Simulation summary

Crystal, Space group, System, Theory, Result, observed
ordered Si0.5Ge0.5, P3m1, "Ge(Si)^{0} (site 4 of 4), 32-atom cell", DFT-HSE06, computed maximum bandgap in the neighbourhood of the Fermi energy 0.861 eV; computed E_LUMO − E_HOMO 0.861 eV, "Si0.5Ge0.5 (alloy, amorphous): optical gap 1.45 eV (film, hydrogenated a-Si,Ge:H, about 50 at.% Ge, glow discharge, Tauc plot)"
nickel monosilicide(001) surface, Pmmn, 4.7 Å film, DFT-PBEsol, work function 4.45 eV, NiSi (Pnma): work function 4.7 eV
marcasite-type osmium diphosphide(010) surface, -, 17.7 Å film, DFT-r2SCAN, ionization potential (IP) 5.65 eV, -
corundum-type indium sesquioxide(0001) surface, -, 7.3 Å film, HSE06@PBE, ionization potential (IP) 7.90 eV, In2O3 (Ia-3): ionisation energy 8.15 eV